DFT results

According to HSE06@PBE, orthorhombic BaPbSn₂O₆ (Imm2) has a calculated band gap of 2.43 eV. At the PET-MAD-S 1.6 (machine-learned potential) level, TaSiC2 (P63mc) (+0.75% biaxial strain in the (0001) plane) shows an energy difference ΔE with respect to the unstrained lattice of 1.705 meV per atom and an average in-plane stress (tensile positive) of 2.825 GPa. At the DFT (PBEsol) level, tetragonal Co₄FePt₃ (I4/mmm) (biaxial ε_∥ = +1%, (001) plane) shows a cell length a of 5.302 Å, a unit-cell edge length c of 7.151 Å, a density of 14.49 g/cm³, a mean nearest-neighbour distance of 2.590 Å, a minimum first-shell distance around Fe of 2.590 Å and a first-shell Fe bond distance (max.) of 2.651 Å. At the DFT (PBEsol) level, orthorhombic Ti₂VC₃ (Immm) (biaxial ε_∥ = +1%, (100) plane) shows a density of states within about 0.2 eV of the Fermi energy of 0.335 states/eV per atom, an energy difference ΔE with respect to the unstrained lattice of 3.547 meV per atom and an average in-plane stress (tensile positive) of 6.068 GPa. According to DFT (LDA), cubic RuCu₃ (Fm3̄m) has an average volume per atom of 11.7 Å^3/atom. At the optB88-vdW level, orthorhombic ordered Hf₀.₃₇₅Ti₀.₆₂₅Si (Pmm2) (under 10 GPa) shows a density of states within about 0.4 eV of the Fermi energy of 0.511 states/eV per atom. According to revPBE, rhombohedral AuInTeSe (R3m) has a density of states within about 0.2 eV of the Fermi energy of 0.623 states/eV per atom and a mean Fermi velocity ⟨v_F⟩ of 5.788 10⁵ m/s. At the DFT (r2SCAN) level, GaAlPSb (R3m) (remark: doubtful: it includes the strain energy of another functional's geometry) shows a formation energy from the elements of -0.38 eV/atom.